Calculated properties

formula & functional & adiabatic detrapping energy of the first captured electron [eV] & lattice relaxation energy for the first electron [eV] \\
\hline
fourfold F beside Ti in HfO2 at Δμ(O) = −4.5 eV & VASP (PBEsol, Makov-Payne) & 0.927 & 0.786 \\